Relaxed structures from a DFT study of the reaction O-H* + Si2Cl6 → O-Si(SiCl3)Cl2* + HCl (first ligand exchange; SiCl3 = trichlorosilyl) on hydroxylated monoclinic ZrO2(-111), with 2.3 terminal OH, 2.3 bridging OH and 2.3 H2O per nm²

They can include metastable forms, forms that only their symmetry keeps from distorting, and reference structures, such as a clean host or a free molecule. Many lattices were held, and may come from another functional. Learned potentials proposed many of the starting structures, and made any amorphous part.

A slab (6 Cl, 24 H, 84 O, 2 Si and 36 Zr atoms), relaxed in r2SCAN+rVV10 with the first 54 atoms held:
152
Lattice="11.9703 0 0 -4.9808 11.1149 0 0 0 30" pbc="T T F"
H 5.86 0.413 6.001
H 0.212 4.119 6
H 6.529 7.819 6
H 2.756 1.686 6.136
H 9.077 5.382 6.142
H 3.428 9.094 6.138
O 3.111 2.58 6.241
H 2.304 3.185 6.204
O -2.541 6.278 6.242
H 8.622 6.88 6.203
O 3.781 9.988 6.242
H 2.974 10.592 6.203
O 6.649 0.411 6.551
O 0.999 4.117 6.552
O 7.317 7.815 6.551
H 7.423 2.475 6.791
H 1.771 6.178 6.793
H -3.879 9.885 6.791
O 7.936 3.178 7.227
O 2.284 6.882 7.227
O -3.366 10.587 7.227
O 10.723 0.509 7.805
O 5.073 4.215 7.805
O -0.578 7.92 7.805
O 4.259 0.51 7.94
O -1.391 4.214 7.941
O 4.928 7.92 7.941
Zr 9.599 2.321 8.351
Zr 3.822 2.596 8.441
Zr 3.948 6.026 8.35
Zr -1.828 6.301 8.441
Zr -1.702 9.731 8.35
Zr 4.492 10.006 8.441
O 8.315 0.715 8.514
O 2.665 4.42 8.515
O -2.986 8.125 8.513
Zr 6.312 0.16 8.611
O 1.773 2 8.566
Zr 0.662 3.865 8.612
O 8.094 5.705 8.568
Zr 6.982 7.569 8.611
O 2.442 9.41 8.565
Zr 0.514 0.441 8.912
Zr 6.833 4.146 8.912
Zr 1.183 7.851 8.912
O 5.869 2.146 9.228
O 0.219 5.851 9.228
O 6.539 9.556 9.228
O -0.573 2.288 9.497
O 5.747 5.994 9.497
O 0.096 9.698 9.497
O 8.567 3.174 9.825
O 2.917 6.88 9.825
O -2.733 10.584 9.825
O 3.773 2.893 10.495
O -1.879 6.599 10.496
O 4.44 10.304 10.495
O 6.674 0.199 10.88
O 1.023 3.904 10.88
O 7.343 7.608 10.879
O 0.222 0.334 11.05
O 0.891 7.743 11.05
O 6.543 4.038 11.05
Zr 5.52 2.043 11.402
Zr -0.135 5.747 11.402
Zr 6.185 9.453 11.401
O 4.251 0.457 11.664
Zr -0.257 2.345 11.668
O -1.401 4.162 11.662
Zr 6.064 6.05 11.659
O 4.917 7.867 11.661
Zr 0.413 9.754 11.662
O 9.735 1.734 11.842
Zr 8.59 3.554 11.85
O 4.084 5.441 11.839
Zr 2.935 7.26 11.847
O -1.565 9.146 11.839
Zr -2.712 10.965 11.847
Zr 8.469 0.146 12.082
Zr 2.822 3.853 12.078
Zr -2.83 7.56 12.079
O 1.787 1.859 12.449
O 8.109 5.563 12.45
O 2.456 9.269 12.453
O 7.311 1.996 12.618
O 1.658 5.701 12.617
O -3.991 9.407 12.613
O 4.571 3.004 12.988
O -1.08 6.712 12.99
O 5.236 10.412 12.989
O -0.256 2.694 13.701
O 6.068 6.4 13.688
O 0.416 10.097 13.696
O 8.916 3.607 14.013
O 3.255 7.312 14.004
O -2.388 11.012 14.004
O 8.115 0.04 14.245
O 2.47 3.745 14.24
O -3.185 7.458 14.237
Zr 1.502 1.749 14.589
Zr 7.819 5.458 14.588
Zr 2.168 9.16 14.598
O 0.248 0.181 14.945
Zr 7.675 2.022 14.873
O 6.569 3.891 14.947
Zr 2.02 5.723 14.869
Zr -3.632 9.432 14.868
O 5.665 1.468 14.958
Zr 4.516 3.298 15.037
O 0.011 5.17 14.965
Zr -1.136 7.007 15.037
O 0.919 7.592 14.963
O 6.332 8.877 14.957
Zr 5.184 10.711 15.038
Zr -1.272 3.581 15.188
Zr 5.044 7.284 15.16
Zr -0.604 10.988 15.168
O 9.722 1.669 15.558
O 4.065 5.383 15.56
O -1.585 9.086 15.572
O 3.266 1.683 15.694
O -2.392 5.408 15.682
O 3.931 9.095 15.697
O 0.436 2.712 16.257
O 6.717 6.442 16.267
O 1.076 10.146 16.277
H 0.939 3.421 16.702
H 7.228 7.17 16.67
H 1.59 10.861 16.699
O 7.315 1.744 16.934
O 1.666 5.414 16.934
O -3.987 9.127 16.931
H 6.026 2.683 17.276
O 5.216 3.292 17.251
H 0.391 6.343 17.268
O -0.431 6.94 17.257
H 6.689 10.089 17.284
O 5.888 10.702 17.252
H 11.236 0.478 17.358
H 5.576 4.184 17.366
H -0.091 7.834 17.41
H 8.096 1.765 17.499
H 2.456 5.42 17.484
H -3.186 9.134 17.466
Cl 10.24 3.544 18.338
Cl 8.653 6.469 18.932
Si -2.218 4.976 19.735
Cl 6.822 3.119 20.321
Cl -0.508 5.685 20.56
Si 8.447 3.856 21.299
Cl 9.507 2.325 22.112
Cl 7.853 5.133 22.763

A slab (6 Cl, 24 H, 84 O, 2 Si and 36 Zr atoms), relaxed in r2SCAN+rVV10 with the first 54 atoms held:
152
Lattice="11.9703 0 0 -4.9808 11.1149 0 0 0 30" pbc="T T F"
H 5.86 0.413 6.001
H 0.212 4.119 6
H 6.529 7.819 6
H 2.756 1.686 6.136
H 9.077 5.382 6.142
H 3.428 9.094 6.138
O 3.111 2.58 6.241
H 2.304 3.185 6.204
O -2.541 6.278 6.242
H 8.622 6.88 6.203
O 3.781 9.988 6.242
H 2.974 10.592 6.203
O 6.649 0.411 6.551
O 0.999 4.117 6.552
O 7.317 7.815 6.551
H 7.423 2.475 6.791
H 1.771 6.178 6.793
H -3.879 9.885 6.791
O 7.936 3.178 7.227
O 2.284 6.882 7.227
O -3.366 10.587 7.227
O 10.723 0.509 7.805
O 5.073 4.215 7.805
O -0.578 7.92 7.805
O 4.259 0.51 7.94
O -1.391 4.214 7.941
O 4.928 7.92 7.941
Zr 9.599 2.321 8.351
Zr 3.822 2.596 8.441
Zr 3.948 6.026 8.35
Zr -1.828 6.301 8.441
Zr -1.702 9.731 8.35
Zr 4.492 10.006 8.441
O 8.315 0.715 8.514
O 2.665 4.42 8.515
O -2.986 8.125 8.513
Zr 6.312 0.16 8.611
O 1.773 2 8.566
Zr 0.662 3.865 8.612
O 8.094 5.705 8.568
Zr 6.982 7.569 8.611
O 2.442 9.41 8.565
Zr 0.514 0.441 8.912
Zr 6.833 4.146 8.912
Zr 1.183 7.851 8.912
O 5.869 2.146 9.228
O 0.219 5.851 9.228
O 6.539 9.556 9.228
O -0.573 2.288 9.497
O 5.747 5.994 9.497
O 0.096 9.698 9.497
O 8.567 3.174 9.825
O 2.917 6.88 9.825
O -2.733 10.584 9.825
O 3.773 2.894 10.495
O -1.878 6.601 10.496
O 4.441 10.305 10.495
O 6.675 0.198 10.88
O 1.024 3.904 10.88
O 7.344 7.609 10.879
O 6.542 4.038 11.05
O 0.891 7.743 11.05
O 0.221 0.334 11.05
Zr 5.52 2.043 11.401
Zr -0.135 5.748 11.402
Zr 6.186 9.453 11.401
O 4.25 0.457 11.66
Zr -0.257 2.346 11.668
O -1.402 4.162 11.658
Zr 6.065 6.05 11.659
O 4.917 7.867 11.656
Zr 0.413 9.755 11.662
O 9.736 1.734 11.845
Zr 8.59 3.554 11.849
O 4.086 5.441 11.842
Zr 2.936 7.26 11.847
O -1.565 9.146 11.841
Zr -2.713 10.966 11.846
Zr 8.47 0.146 12.082
Zr 2.822 3.853 12.078
Zr -2.831 7.561 12.08
O 1.787 1.86 12.448
O 8.109 5.564 12.448
O 2.456 9.269 12.451
O 7.312 1.996 12.616
O 1.658 5.7 12.617
O -3.992 9.407 12.612
O 4.569 2.999 12.988
O -1.081 6.709 12.99
O 5.235 10.406 12.991
O -0.253 2.703 13.7
O 6.073 6.41 13.688
O 0.419 10.105 13.695
O 8.917 3.61 14.011
O 3.26 7.313 14.003
O -2.387 11.016 14.003
O 8.114 0.04 14.244
O 2.47 3.746 14.24
O -3.185 7.459 14.239
Zr 1.502 1.751 14.588
Zr 7.821 5.459 14.586
Zr 2.17 9.161 14.594
O 0.246 0.186 14.932
Zr 7.676 2.024 14.871
O 6.567 3.892 14.934
Zr 2.022 5.725 14.868
O 0.919 7.594 14.946
Zr -3.63 9.436 14.869
O 5.667 1.468 14.967
Zr 4.516 3.298 15.037
O 0.012 5.172 14.97
Zr -1.135 7.008 15.037
O 6.337 8.878 14.974
Zr 5.185 10.712 15.039
Zr -1.273 3.582 15.188
Zr 5.046 7.285 15.163
Zr -0.603 10.989 15.168
O 9.724 1.668 15.548
O 4.068 5.384 15.556
O -1.581 9.087 15.564
O 3.264 1.682 15.696
O -2.394 5.409 15.687
O 3.931 9.094 15.698
O 0.432 2.717 16.265
O 6.714 6.425 16.272
O 1.074 10.138 16.279
H 0.94 3.43 16.698
H 7.231 7.131 16.701
H 1.589 10.846 16.708
O 7.332 1.768 16.935
O 1.675 5.426 16.933
O -3.965 9.186 16.939
O 5.22 3.308 17.247
O -0.411 6.986 17.25
H 6.031 2.704 17.283
H 0.396 6.375 17.273
H 6.705 10.121 17.284
O 5.89 10.719 17.251
H 11.218 0.502 17.361
H 5.575 4.204 17.353
H -0.051 7.879 17.361
H 8.121 1.778 17.488
H 2.469 5.422 17.479
H -3.159 9.212 17.467
Cl 10.335 3.621 18.369
Cl 8.724 6.549 18.928
Si 9.171 4.722 19.66
Cl 7.459 3.682 20.005
Cl 0.18 5.94 21.105
Si -1.529 4.956 21.593
Cl -1.08 3.118 22.335
Cl -2.568 6.019 22.977

A slab (6 Cl, 24 H, 84 O, 2 Si and 36 Zr atoms), relaxed in r2SCAN+rVV10 with the first 54 atoms held:
152
Lattice="11.9703 0 0 -4.9808 11.1149 0 0 0 30" pbc="T T F"
H 5.86 0.413 6.001
H 0.212 4.119 6
H 6.529 7.819 6
H 2.756 1.686 6.136
H 9.077 5.382 6.142
H 3.428 9.094 6.138
O 3.111 2.58 6.241
H 2.304 3.185 6.204
O -2.541 6.278 6.242
H 8.622 6.88 6.203
O 3.781 9.988 6.242
H 2.974 10.592 6.203
O 6.649 0.411 6.551
O 0.999 4.117 6.552
O 7.317 7.815 6.551
H 7.423 2.475 6.791
H 1.771 6.178 6.792
H -3.879 9.885 6.791
O 7.936 3.178 7.227
O 2.284 6.882 7.227
O -3.366 10.587 7.227
O 10.723 0.509 7.805
O 5.073 4.215 7.805
O -0.578 7.92 7.805
O 4.259 0.51 7.94
O -1.391 4.214 7.941
O 4.928 7.92 7.941
Zr 9.599 2.321 8.351
Zr 3.822 2.596 8.441
Zr 3.948 6.026 8.35
Zr -1.828 6.301 8.441
Zr -1.702 9.731 8.35
Zr 4.492 10.006 8.441
O 8.315 0.715 8.514
O 2.665 4.42 8.515
O -2.986 8.125 8.513
Zr 6.312 0.16 8.612
O 1.773 2 8.566
Zr 0.662 3.864 8.612
O 8.094 5.704 8.568
Zr 6.982 7.569 8.612
O 2.442 9.41 8.565
Zr 0.514 0.441 8.912
Zr 6.834 4.146 8.912
Zr 1.183 7.85 8.912
O 5.869 2.146 9.228
O 0.219 5.851 9.228
O 6.539 9.556 9.228
O -0.573 2.288 9.497
O 5.747 5.994 9.497
O 0.096 9.698 9.497
O 8.567 3.174 9.825
O 2.917 6.88 9.825
O -2.733 10.584 9.825
O 3.773 2.894 10.496
O -1.878 6.598 10.493
O 4.441 10.304 10.495
O 6.675 0.199 10.879
O 1.024 3.903 10.88
O 7.343 7.609 10.879
O 0.223 0.335 11.049
O 6.542 4.037 11.05
O 0.891 7.743 11.05
Zr 5.52 2.044 11.402
Zr -0.134 5.746 11.401
Zr 6.185 9.453 11.401
O 4.25 0.458 11.659
Zr -0.257 2.345 11.668
O -1.401 4.161 11.663
Zr 6.064 6.049 11.659
O 4.918 7.866 11.661
Zr 0.414 9.755 11.661
O 9.735 1.735 11.841
O 4.085 5.439 11.839
Zr 2.936 7.258 11.848
O -1.564 9.148 11.841
Zr -2.712 10.969 11.845
Zr 8.59 3.553 11.85
Zr 8.469 0.147 12.082
Zr 2.822 3.852 12.081
Zr -2.83 7.561 12.075
O 8.109 5.562 12.448
O 1.784 1.861 12.452
O 2.458 9.268 12.451
O 7.31 1.995 12.618
O 1.658 5.698 12.616
O -3.99 9.41 12.611
O 4.567 2.998 12.992
O -1.08 6.71 12.984
O 5.238 10.416 12.988
O -0.258 2.692 13.704
O 6.067 6.396 13.69
O 0.421 10.11 13.692
O 8.915 3.605 14.015
O 3.26 7.309 14.004
O -2.389 11.021 14.002
O 8.116 0.041 14.246
O 2.467 3.746 14.245
O -3.185 7.456 14.229
Zr 1.5 1.75 14.593
Zr 7.817 5.458 14.587
Zr 2.17 9.159 14.591
Zr 7.676 2.022 14.877
O 6.568 3.89 14.943
Zr 2.019 5.726 14.87
O 0.916 7.596 14.934
O 6.331 8.874 14.945
Zr -3.632 9.432 14.86
O 0.25 0.181 14.954
O 5.666 1.467 14.972
Zr 4.517 3.299 15.041
O 0.009 5.173 14.969
Zr -1.138 7.01 15.029
Zr 5.185 10.708 15.039
Zr -1.272 3.576 15.192
Zr 5.048 7.282 15.166
Zr -0.606 10.989 15.166
O 9.724 1.666 15.565
O 4.067 5.38 15.562
O -1.585 9.092 15.554
O 3.261 1.683 15.705
O -2.393 5.412 15.681
O 3.93 9.09 15.695
O 0.424 2.725 16.266
O 6.727 6.441 16.271
O 1.068 10.131 16.28
H 0.935 3.44 16.691
H 7.242 7.164 16.684
H 1.584 10.838 16.71
O 7.334 1.76 16.942
O 1.665 5.463 16.933
O -3.983 9.091 16.919
O -0.425 7.048 17.244
O 5.882 10.619 17.239
H 6.037 2.693 17.283
O 5.221 3.291 17.253
H 0.374 6.432 17.284
H -0.053 7.941 17.314
H 6.697 10.017 17.261
H 11.2 0.392 17.426
H 5.565 4.188 17.375
H 8.127 1.772 17.49
H 2.453 5.455 17.486
H -3.191 9.082 17.467
Cl -1.837 4.302 18.366
Cl 2.283 2.698 19.002
Cl 10.387 1.34 19.84
Si -1.158 3.321 20.026
Si 1.13 3.622 20.387
Cl 1.525 5.618 20.401
Cl 9.833 4.08 21.638
Cl 1.528 2.836 22.222

A slab (5 Cl, 23 H, 84 O, 2 Si and 36 Zr atoms), relaxed in r2SCAN+rVV10 with the first 54 atoms held:
150
Lattice="11.9703 0 0 -4.9808 11.1149 0 0 0 30" pbc="T T F"
H 5.86 0.413 6.001
H 0.212 4.119 6
H 6.529 7.819 6
H 2.756 1.686 6.136
H 9.077 5.382 6.142
H 3.428 9.094 6.138
O 3.111 2.58 6.241
H 2.304 3.185 6.204
O -2.541 6.278 6.242
H 8.622 6.88 6.203
O 3.781 9.988 6.242
H 2.974 10.592 6.203
O 6.649 0.411 6.551
O 0.999 4.117 6.552
O 7.317 7.815 6.551
H 7.423 2.475 6.791
H 1.771 6.178 6.793
H -3.879 9.885 6.791
O 7.936 3.178 7.227
O 2.284 6.882 7.227
O -3.366 10.587 7.227
O 10.723 0.509 7.805
O 5.073 4.215 7.805
O -0.578 7.92 7.805
O 4.259 0.51 7.94
O -1.391 4.214 7.941
O 4.928 7.92 7.941
Zr 9.599 2.321 8.351
Zr 3.822 2.596 8.441
Zr 3.948 6.026 8.35
Zr -1.828 6.301 8.441
Zr -1.702 9.731 8.35
Zr 4.492 10.006 8.441
O 8.315 0.715 8.514
O 2.665 4.42 8.515
O -2.986 8.125 8.513
Zr 6.312 0.16 8.611
O 1.773 2 8.566
Zr 0.662 3.865 8.612
O 8.094 5.705 8.568
Zr 6.982 7.569 8.611
O 2.442 9.41 8.565
Zr 0.514 0.441 8.912
Zr 6.833 4.146 8.912
Zr 1.183 7.851 8.912
O 5.869 2.146 9.228
O 0.219 5.851 9.228
O 6.539 9.556 9.228
O -0.573 2.288 9.497
O 5.747 5.994 9.497
O 0.096 9.698 9.497
O 8.567 3.174 9.825
O 2.917 6.88 9.825
O -2.733 10.584 9.825
O 3.772 2.88 10.502
O -1.882 6.599 10.493
O 4.438 10.282 10.493
O 6.671 0.211 10.886
O 1.023 3.902 10.883
O 7.339 7.607 10.878
O 0.219 0.33 11.046
O 0.886 7.746 11.048
O 6.544 4.031 11.051
Zr 5.509 2.044 11.399
Zr -0.135 5.754 11.401
Zr 6.19 9.447 11.404
O 4.248 0.459 11.676
Zr -0.26 2.339 11.657
O -1.405 4.165 11.654
Zr 6.061 6.047 11.666
O 4.924 7.861 11.686
Zr 0.408 9.759 11.684
O 9.718 1.737 11.826
Zr 8.594 3.569 11.84
O 4.081 5.434 11.826
Zr 2.934 7.261 11.846
O -1.563 9.149 11.847
Zr -2.713 10.965 11.853
Zr 8.479 0.131 12.068
Zr 2.818 3.853 12.083
Zr -2.833 7.556 12.081
O 8.1 5.569 12.447
O 2.444 9.265 12.444
O 1.781 1.852 12.451
O 1.659 5.708 12.606
O -3.986 9.403 12.609
O 7.299 1.993 12.656
O 4.6 3.009 13.01
O -1.084 6.724 12.978
O 5.25 10.422 12.982
O -0.285 2.667 13.676
O 6.047 6.328 13.708
O 0.422 10.121 13.73
O 8.875 3.623 13.979
O 3.251 7.319 14.001
O -2.402 11.006 14.025
O 8.124 0.022 14.202
O 2.459 3.753 14.206
O -3.202 7.429 14.237
Zr 1.464 1.759 14.596
Zr 7.807 5.442 14.608
Zr 2.165 9.157 14.6
Zr 7.657 1.993 14.782
O -0.01 5.17 14.886
Zr 2.006 5.718 14.854
O 6.326 8.858 14.904
Zr -3.642 9.415 14.862
O 0.232 0.169 14.97
Zr -1.142 6.991 15.032
O 0.92 7.576 14.98
Zr 5.186 10.718 15.045
O 5.675 1.468 15.099
Zr 4.504 3.306 15.053
O 6.6 3.842 15.113
Zr -1.286 3.578 15.159
Zr 5.037 7.283 15.164
Zr -0.649 10.974 15.226
O 9.662 1.714 15.512
O 4.054 5.388 15.537
O -1.584 9.051 15.527
O 3.245 1.729 15.631
O -2.398 5.378 15.693
O 3.937 9.106 15.69
O 0.401 2.778 16.219
O 6.711 6.449 16.279
O 1.176 10.134 16.275
H 0.91 3.525 16.62
H 7.228 7.159 16.706
O 7.599 0.94 16.909
O 1.62 5.196 16.866
O -3.975 9.113 16.919
O 5.877 10.577 17.214
H 0.311 6.207 17.277
O -0.466 6.844 17.25
H 6.73 10.031 17.254
O 4.859 3.507 17.369
H 2.394 5.125 17.436
H 5.4 4.305 17.463
H -0.085 7.699 17.492
H -3.189 9.152 17.476
H 8.074 1.461 17.576
Si 1.478 11.03 17.639
H 5.298 10.26 17.92
Cl 4.29 0.089 17.95
H 5.247 2.842 17.973
Cl 2.699 7.685 18.464
Si 2.345 9.566 19.238
Cl 6.551 1.554 19.375
Cl 4.153 10.216 19.971
Cl 1.061 9.31 20.791

A slab (5 Cl, 23 H, 84 O, 2 Si and 36 Zr atoms), relaxed in r2SCAN+rVV10 with the first 54 atoms held:
150
Lattice="11.9703 0 0 -4.9808 11.1149 0 0 0 30" pbc="T T F"
H 5.86 0.413 6.001
H 0.212 4.119 6
H 6.529 7.819 6
H 2.756 1.686 6.136
H 9.077 5.382 6.142
H 3.428 9.094 6.138
O 3.111 2.58 6.241
H 2.304 3.185 6.204
O -2.541 6.278 6.242
H 8.622 6.88 6.203
O 3.781 9.988 6.242
H 2.974 10.592 6.203
O 6.649 0.411 6.551
O 0.999 4.117 6.552
O 7.317 7.815 6.551
H 7.423 2.475 6.791
H 1.771 6.178 6.793
H -3.879 9.885 6.791
O 7.936 3.178 7.227
O 2.284 6.882 7.227
O -3.366 10.587 7.227
O 10.723 0.509 7.805
O 5.073 4.215 7.805
O -0.578 7.92 7.805
O 4.259 0.51 7.94
O -1.391 4.214 7.941
O 4.928 7.92 7.941
Zr 9.599 2.321 8.351
Zr 3.822 2.596 8.441
Zr 3.948 6.026 8.35
Zr -1.828 6.301 8.441
Zr -1.702 9.731 8.35
Zr 4.492 10.006 8.441
O 8.315 0.715 8.514
O 2.665 4.42 8.515
O -2.986 8.125 8.513
Zr 6.312 0.16 8.611
O 1.773 2 8.566
Zr 0.662 3.865 8.612
O 8.094 5.705 8.568
Zr 6.982 7.569 8.611
O 2.442 9.41 8.565
Zr 0.514 0.441 8.912
Zr 6.833 4.146 8.912
Zr 1.183 7.851 8.912
O 5.869 2.146 9.228
O 0.219 5.851 9.228
O 6.539 9.556 9.228
O -0.573 2.288 9.497
O 5.747 5.994 9.497
O 0.096 9.698 9.497
O 8.567 3.174 9.825
O 2.917 6.88 9.825
O -2.733 10.584 9.825
O 3.773 2.879 10.501
O -1.883 6.596 10.495
O 4.437 10.279 10.494
O 6.672 0.211 10.887
O 1.022 3.903 10.883
O 7.339 7.606 10.879
O 0.218 0.329 11.046
O 0.886 7.745 11.048
O 6.544 4.031 11.051
Zr 5.51 2.044 11.4
Zr -0.136 5.753 11.403
Zr 6.191 9.447 11.404
O 4.25 0.459 11.678
Zr -0.26 2.337 11.654
O -1.404 4.165 11.661
Zr 6.062 6.046 11.668
O 4.925 7.861 11.693
Zr 0.409 9.758 11.683
O 9.717 1.738 11.823
Zr 8.594 3.57 11.84
O 4.08 5.435 11.825
Zr 2.934 7.261 11.846
O -1.565 9.148 11.842
Zr -2.711 10.964 11.852
Zr 8.479 0.131 12.069
Zr 2.818 3.852 12.081
Zr -2.832 7.555 12.084
O 1.782 1.853 12.447
O 8.098 5.568 12.449
O 2.445 9.263 12.446
O 1.66 5.709 12.605
O -3.985 9.401 12.61
O 7.301 1.997 12.656
O 4.601 3.014 13.007
O -1.08 6.73 12.982
O 5.253 10.425 12.981
O -0.289 2.649 13.675
O 6.044 6.321 13.713
O 0.416 10.105 13.728
O 8.875 3.63 13.984
O 3.241 7.315 14.005
O -2.404 11.011 14.021
O 8.122 0.022 14.2
O 2.458 3.748 14.204
O -3.202 7.421 14.239
Zr 1.465 1.753 14.593
Zr 7.808 5.445 14.614
Zr 2.159 9.155 14.604
Zr 7.655 1.993 14.784
O -0.012 5.157 14.86
Zr 2.004 5.713 14.852
O 6.325 8.853 14.904
Zr -3.642 9.414 14.857
O 0.234 0.164 14.976
Zr -1.128 7 15.038
O 0.916 7.564 15.02
Zr 5.186 10.718 15.043
O 5.672 1.468 15.077
Zr 4.504 3.303 15.051
Zr -1.285 3.575 15.149
O 6.601 3.843 15.123
Zr 5.033 7.282 15.167
Zr -0.648 10.972 15.226
O 9.659 1.712 15.513
O 4.051 5.383 15.539
O -1.593 9.054 15.504
O 3.244 1.728 15.632
O -2.401 5.379 15.725
O 3.937 9.11 15.678
O 0.396 2.776 16.219
O 6.711 6.456 16.284
O 1.182 10.147 16.251
H 0.912 3.519 16.616
H 7.222 7.182 16.694
O 7.58 0.951 16.916
O 1.616 5.187 16.867
O -3.967 9.097 16.917
O 5.879 10.57 17.215
H 0.36 6.185 17.268
O -0.486 6.737 17.264
H 6.729 10.023 17.255
O 4.858 3.486 17.372
H 2.392 5.138 17.435
H 5.407 4.277 17.477
H -3.173 9.157 17.461
H 8.045 1.468 17.593
Si 1.481 11.007 17.636
H -1.137 6.218 17.75
Cl 4.299 0.085 17.94
H 5.303 10.264 17.929
H 5.232 2.811 17.974
Cl 2.849 7.659 18.398
Si 2.373 9.503 19.189
Cl 6.555 1.505 19.405
Cl 4.146 10.215 19.966
Cl 1.084 9.169 20.723

A slab (5 Cl, 23 H, 84 O, 2 Si and 36 Zr atoms), relaxed in r2SCAN+rVV10 with the first 54 atoms held:
150
Lattice="11.9703 0 0 -4.9808 11.1149 0 0 0 30" pbc="T T F"
H 5.86 0.413 6.001
H 0.212 4.119 6
H 6.529 7.819 6
H 2.756 1.686 6.136
H 9.077 5.382 6.142
H 3.428 9.094 6.138
O 3.111 2.58 6.241
H 2.304 3.185 6.204
O -2.541 6.278 6.242
H 8.622 6.88 6.203
O 3.781 9.988 6.242
H 2.974 10.592 6.203
O 6.649 0.411 6.551
O 0.999 4.117 6.552
O 7.317 7.815 6.551
H 7.423 2.475 6.791
H 1.771 6.178 6.793
H -3.879 9.885 6.791
O 7.936 3.178 7.227
O 2.284 6.882 7.227
O -3.366 10.587 7.227
O 10.723 0.509 7.805
O 5.073 4.215 7.805
O -0.578 7.92 7.805
O 4.259 0.51 7.94
O -1.391 4.214 7.941
O 4.928 7.92 7.941
Zr 9.599 2.321 8.351
Zr 3.822 2.596 8.441
Zr 3.948 6.026 8.35
Zr -1.828 6.301 8.441
Zr -1.702 9.731 8.35
Zr 4.492 10.006 8.441
O 8.315 0.715 8.514
O 2.665 4.42 8.515
O -2.986 8.125 8.513
Zr 6.312 0.16 8.611
O 1.773 2 8.566
Zr 0.662 3.865 8.612
O 8.094 5.705 8.568
Zr 6.982 7.569 8.611
O 2.442 9.41 8.565
Zr 0.514 0.441 8.912
Zr 6.833 4.146 8.912
Zr 1.183 7.851 8.912
O 5.869 2.146 9.228
O 0.219 5.851 9.228
O 6.539 9.556 9.228
O -0.573 2.288 9.497
O 5.747 5.994 9.497
O 0.096 9.698 9.497
O 8.567 3.174 9.825
O 2.917 6.88 9.825
O -2.733 10.584 9.825
O 3.783 2.915 10.494
O -1.867 6.625 10.489
O 4.447 10.323 10.495
O 6.683 0.215 10.879
O 1.03 3.911 10.88
O 7.349 7.614 10.877
O 0.219 0.339 11.051
O 6.542 4.036 11.056
O 0.89 7.748 11.051
Zr 5.521 2.044 11.395
Zr -0.132 5.75 11.4
Zr 6.188 9.457 11.398
O 4.243 0.454 11.598
O -1.411 4.16 11.597
O 4.913 7.87 11.625
Zr -0.262 2.358 11.67
Zr 6.065 6.056 11.664
Zr 0.415 9.764 11.662
Zr 8.594 3.567 11.85
Zr 2.936 7.27 11.843
Zr -2.709 10.977 11.843
O 9.738 1.744 11.874
O 4.095 5.438 11.874
O -1.545 9.144 11.893
Zr 8.469 0.151 12.087
Zr 2.817 3.855 12.082
Zr -2.827 7.555 12.075
O 1.779 1.871 12.433
O 8.111 5.573 12.438
O 2.458 9.283 12.436
O 7.312 2.005 12.646
O 1.665 5.708 12.612
O -3.985 9.414 12.607
O 4.541 2.918 13.001
O -1.117 6.62 12.993
O 5.227 10.399 12.989
O -0.221 2.809 13.696
O 6.098 6.472 13.678
O 0.477 10.256 13.679
O 8.955 3.644 14.014
O 3.29 7.359 13.991
O -2.367 11.053 13.984
O 2.464 3.771 14.248
O -3.169 7.473 14.234
O 8.111 0.059 14.254
Zr 1.523 1.778 14.573
Zr 7.834 5.482 14.579
Zr 2.185 9.175 14.579
O 0.865 7.636 14.671
Zr 7.703 2.071 14.846
O 6.549 3.919 14.778
Zr -3.618 9.452 14.843
O 0.265 0.186 14.905
Zr 2.043 5.786 14.855
Zr 4.526 3.329 15.025
Zr -1.12 7.036 15.035
O 6.349 8.883 14.96
Zr 5.205 10.73 15.03
O 5.758 1.494 15.213
Zr -1.25 3.607 15.233
O 0.082 5.198 15.166
Zr 5.052 7.313 15.162
Zr -0.588 11.021 15.164
O 9.72 1.66 15.503
O 4.097 5.369 15.474
O -1.577 9.14 15.52
O 3.289 1.696 15.67
O -2.378 5.432 15.684
O 3.94 9.137 15.706
O 0.411 2.613 16.246
O 6.705 6.411 16.272
O 1.013 9.997 16.293
H 7.235 7.097 16.72
H 0.123 1.897 16.83
O 2.04 6.478 16.827
O -3.95 9.115 16.916
H 1.552 10.506 16.911
O 7.61 2.567 16.983
H 6.096 3.153 17.202
O 5.196 3.585 17.21
H 5.389 4.537 17.237
H 0.591 6.915 17.196
O -0.345 7.318 17.164
H -0.17 8.274 17.166
H 6.807 10.043 17.249
O 6.017 10.69 17.208
H 2.619 6.041 17.458
H -3.156 9.129 17.461
H 5.413 10.498 17.934
Cl 10.244 3.351 18.301
Si 8.359 2.487 18.37
Cl 8.531 0.525 19.025
Cl 6.881 5.52 19.603
Si 7.285 3.586 20.128
Cl 5.548 2.644 20.616
Cl 8.509 3.598 21.757
